Compound  Space group  Case  Functional  Energy of formation [eV/atom]
Zr4OsRu3Fe4Sn4  P-43m  -  PET-OMat-S (machine-learned potential)  -0.34
Pt3Sn2SeS9  Cm  ultrathin sheet, thickness 1 layer  rev-vdW-DF2  -0.42